DFT results

Formula, Space group, System, Method, Remark, Result
4H-SiC, P63mc, "vacancy of C next to a vacancy of C, on the quasi-cubic site of C and the quasi-cubic site of C, net spin 1 μB at charge +1 and 0 μB at charge 0", HISS, such values missed their lab check, "emission FWHM at 0 K for electron capture in charge state +1 0.43 eV; PL FWHM (0 K, hole capture, initial charge 0) 0.41 eV"
beta-gallium sesquioxide, "C2/m, monoclinic", "lithium-on-gallium substitution (LiGa), Ga sublattice position coordinated by 4 O atoms, mean separation 1.84 Å, total spin magnetization 2 μB (charge state 0), 1 μB (charge state -1)", DD-r2SCAN, the host also self-traps holes; such values missed their lab check, "PL FWHM (0 K, hole capture, initial charge -1) 0.56 eV"
monoclinic HfO2, P21/c, "interstitial H next to interstitial H, net spin 0 μB at charge +2 and 1 μB at charge +1", HISS, one charge is never the lowest (negative U); the pair isn't bound at some charges; the host also self-traps holes; such values missed their lab check, "PL FWHM (0 K, hole capture, initial charge +1) 0.56 eV"
elemental silicon, -, "selenium–selenium defect pair (SeSi–SeSi), μ_tot(q = +2) = 0 μB, μ_tot(q = +1) = 1 μB", r²SCAN, such values missed their lab check, "emission FWHM at 0 K for electron capture in charge state +2 0.05 eV; PL FWHM (0 K, hole capture, initial charge +1) 0.05 eV"
wurtzite GaN, P63mc, "B on Ga's site next to a vacancy of Ga, net spin 1 μB at charge +2 and 0 μB at charge +1, in a metastable form at charge +1", HISS, the same atoms are lower as another defect; the spin is unsure; may be a broken-symmetry spin state; such values missed their lab check, emission FWHM at 0 K for electron capture in charge state +2 0.43 eV
β-Si3N4, P63/m, "S on N's site, on the N site with 3 Si neighbours at a mean 1.74 Å, net spin 1 μB at charge -2 and 0 μB at charge -3, in a metastable form at charge -3", HSE06, it has rearranged away from the named sites; one charge is never the lowest (negative U); such values missed their lab check, "PL FWHM (0 K, hole capture, initial charge -3) 0.55 eV"
monoclinic zirconium(IV) oxide, "P21/c, monoclinic", "rhodium-on-zirconium substitution (RhZr), μ_tot(q = -1) = 0 μB, μ_tot(q = -2) = 1 μB", HSE06, one charge is never the lowest (negative U); the host also self-traps holes; such values missed their lab check, "PL FWHM (0 K, hole capture, initial charge -2) 0.57 eV"
low quartz (silicon(IV) oxide), -, "hydrogen–gallium defect pair (H_i–Ga_Si), net magnetization 1 μB (q = -1), 0 μB (q = -2), metastable geometry for q = -2", HSE06, it has rearranged away from the named sites; one charge is never the lowest (negative U); the pair isn't bound at some charges; such values missed their lab check, "PL FWHM (0 K, hole capture, initial charge -2) 0.63 eV"
disilicon dinitride oxide, "Cmc21, orthorhombic", "nitrogen monovacancy (VN), μ_tot(q = -1) = 0 μB, μ_tot(q = -2) = 1 μB", HISS, such values missed their lab check, "PL FWHM (0 K, hole capture, initial charge -2) 0.64 eV"